Calculated properties

* siloxane-terminated α-quartz SiO2(0001), band of the rock of CH3 bonded to N (mixed with the antisymmetric N-C stretch of CH3 bonded to N; the 4th highest in wavenumber of 4 such; one mode per cell) at the reacting site after the step SiMe3(NMe2) → SiMe3* + NMe2*, A_cell = 1.4 nm²: rev-vdW-DF2 (remark: not checked against measurements; the product may have lower forms) IR intensity per cell from the dynamic dipole normal to the surface 1.0 km/mol
* MoO2I2(ads) on Si-precovered Mo(321) with an Si areal density of 5.4 × 10^14 cm⁻², lateral cell area: 1.11 nm²: RPBE//rev-vdW-DF2 (remark: the same calculation in rev-vdW-DF2 missed its lab check on clean surfaces; it may split as it lands) E_ads (negative if bound) -2.27 eV
* amorphous InGaZnO4 of low density (5.53 g/cm³), In atom (neighbours O at 2.10, 2.15, 2.26 and 2.49 Å; H at 2.44 Å; nearest metal Zn at 2.72 Å; 2.27 Å from the defect) with the most spin in its sphere at an O vacancy holding one H (charge 0; as H on metal; the missing O was bonded to 1 In, 1 Ga and 1 Zn; nearest metals Ga at 1.7 Å, Zn at 2.2 Å, In at 2.3 Å, Ga at 2.8 Å and Ga at 3.3 Å): r²SCAN (remark: not checked against measurements; a learned potential made the glass; it may ionize in a larger cell; this method's Ga and In couplings were 30 to 70% too small in two measured radicals; the isotropic part lacks core polarization; this form is never the stable one in HSE06) ¹¹⁵In hyperfine tensor average (Axx + Ayy + Azz)/3 6878 MHz, smallest-magnitude principal value of the ¹¹⁵In hyperfine tensor 6826 MHz, ¹¹⁵In hyperfine coupling tensor principal component (intermediate in magnitude) 6828 MHz, principal hyperfine parameter Aii of ¹¹⁵In (largest in magnitude) 6978 MHz
* C on Ga's site with added H near the interface of Al2O3 on GaN(0001), in the GaN, 5.9 Å away from interface 1 with Al2O3, gallium face (0001): TASK (remark: one site in one model; shallow levels aren't counted; the passivant doesn't stay bonded at the defect) most stable defect charge state with the Fermi energy at the valence-band maximum of GaN 2 e, lowest-energy charge state with the Fermi level at the GaN CBM 0.00 e
* (OH + H)/Si(100)-(2×1) (one pair per dimer, all OH on one side of the row), surface Si atom (bonded to O and 2 Si, and to C of the adsorbate; 1.4 Å below the adsorbate-free surface's top heavy atom) beside reacted NiCp2 (inserted into a surface Si-Si bond), coverage 0.85 × 10¹⁴ cm⁻²: r²SCAN on r²SCAN+rVV10 geometries (remark: the surface is metastable, as it has a lower form; other products may be lower) Bader atomic charge q(Si) in the electronic ground state 1.52 e, Q_Bader of Si (final state, incl. core-hole charge) 0.35 e
* bare Pt(111) slab, C atom (in C2H5Ga; bonded to 3 H and C) of reacted GaEt3 (split into C2H5Ga (on Pt) and 2 × C2H5 (on Pt)), coverage 0.94 × 10¹⁴ cm⁻²: r²SCAN+rVV10 (remark: other products may be lower) bond distance R(C–H) 1.09 Å, C–C bond length 1.53 Å, height z (z = 0 at the top heavy atom of the adsorbate-free surface) 4.1 Å
* reaction Ru(Me-amd)2(CO)2* → Ru(CH3NC(CH3)NCH2)(Me-amd)(CO)2* + H* on Al-terminated RuAl(100) precovered with 13.6 H per nm², 1.61 nm² cell, Me-amd: N,N'-dimethylacetamidinate: harmonic transition-state theory on rev-vdW-DF2 (remark: this method missed its lab check on clean surfaces' barriers; may be too fast, as any rise to the separated fragments isn't counted) log10 k_fwd (s⁻¹) at 200 °C 2.6, log10 k_fwd (s⁻¹) at 300 °C 4.2, log10 k_fwd (s⁻¹) at 400 °C 5.2, log10 of the unblocked reaction probability per gas-surface encounter at 300 °C (no blocking by the layer) 0.0
* an antiparallel bilayer of CdI2-type ZnBr2 on PtSe2 in AbC BaC stacking, sites lettered from the bottom, anions in capitals, strained to a common lattice: HSE06-D3(BJ) on r²SCAN+rVV10 geometries (remark: not checked against measurements) ΔV (top vacuum − bottom vacuum) 117.9 mV
* surface-hydroxylated α-Al2O3(0001) with bridge-bonded OH at an areal density of 15.3 nm⁻², band of the bend of CH bonded to two C (mixed with the skeletal bend at C bonded to two C and Si; the 8th highest in wavenumber of 9 such; one mode per cell) at the reacting site after the step O-H* + SiPh(OMe)3 → O-SiPh(OMe)2* + MeOH, A_cell = 1.4 nm²: rev-vdW-DF2 (remark: not checked against measurements; the product may have lower forms) IR intensity per cell from the dynamic dipole normal to the surface 18 km/mol
* monoclinic HfO2 (P21/c), substitutional niobium on the hafnium site paired with an oxygen interstitial, charge -2, spin 1/2, about C1 symmetry, nucleus: O with 3 Hf at 2.14 to 2.21 Å and 1 Nb at 2.32 Å, 2.32 Å from the atom with the most spin: PBEsol on HSE06 geometries a_iso(¹⁷O) -0.49 MHz, ¹⁷O anisotropic HFCC A_aniso (A∥ = A_iso + 2A_aniso) -2.30 MHz, e²qQ/h for ¹⁷O -0.79 MHz, ∫(ρ↑ − ρ↓) dV over the atom's Voronoi cell 0.026 electrons
* decomposition of CH3CH2OH* into CH3CHOH* and H* over Ru(0001) with MeCp preadsorbed at 1.9 × 10¹⁴ cm⁻², lateral cell area: 1.59 nm²: r²SCAN+rVV10//rev-vdW-DF2 (remark: the same calculation in rev-vdW-DF2 missed its lab check on clean surfaces' barriers; any barrier to entering the layer is left out) TS energy vs. gas-phase reactant 0.03 eV
* amorphous 1:1:2 indium-gallium-zinc oxide, In atom (bonded to 5 O; 3.88 Å from the defect) at an O vacancy holding two H (charge +2; as one H on metal and a hydroxyl; the missing O was bonded to 1 Ga and 2 Zn; nearest metals Ga at 1.9 Å, Zn at 2.0 Å, Zn at 2.5 Å, Ga at 3.3 Å and Zn at 3.4 Å): r²SCAN (remark: such values missed their lab check, which had only other elements; a learned potential made the glass) ¹¹⁵In C_Q 139 MHz, electric field gradient asymmetry parameter 0.66
* amorphous 5:1:6 indium-gallium-zinc oxide, Zn atom (bonded to 5 O; 3.92 Å from the defect) at interstitial H (charge +1; as a hydroxyl; nearest metals Zn at 2.4 Å, Zn at 2.4 Å, In at 2.6 Å, Ga at 2.7 Å and In at 2.9 Å): r²SCAN (remark: not checked against measurements; a learned potential made the glass; without the cell's charged background, about 0.2 eV higher per unit of positive charge; with the core hole its sign may differ) initial-state Zn 1s core-level shift (CLS) from the mean Zn binding energy in the defect-free film 0.02 eV, Zn 1s binding energy shift in the initial-state approximation, relative to the same atom without the defect -0.01 eV
* InP, antisite indium on the phosphorus sublattice, charge +1, spin 3/2, about Td symmetry, nucleus: P with 4 In at 2.54 to 2.56 Å, 4.24 Å from the atom with the most spin, mean of 12 alike: PBEsol on HSE06 geometries (remark: the isotropic part lacks core polarization; in a test radical the isotropic part was over 25% off the all-electron value) ³¹P isotropic hyperfine interaction a_iso 20.5 MHz, anisotropic part of the ³¹P hyperfine tensor, (A∥ − a_iso)/2 7.29 MHz
* bare (110) surface of rutile TiO2, C atom (in C5H7O2; bonded to 3 H and C; one of 2 alike) of reacted acetylacetone (enol) (split into C5H7O2 (on Ti) and H (on O)), coverage 0.87 × 10¹⁴ cm⁻²: r²SCAN+rVV10 (remark: other products may be lower) bond distance R(C–H) 1.09 Å, C–C bond length 1.49 Å, height z (z = 0 at the top heavy atom of the adsorbate-free surface) 2.4 Å
* elementary step SiFI2* → SiFI* + I* on the Si-terminated ZrSi2(021) surface, axes c < a < b: rev-vdW-DF2 transition-state Si–I bond length for the bond being broken 3.04 Å, rigid-slab imaginary frequency at the first-order saddle point, given as a positive number 34 cm-1, q_Bader(ads) at the TS -0.53 e, zero-point vibrational energy correction to the forward reaction barrier -0.02 eV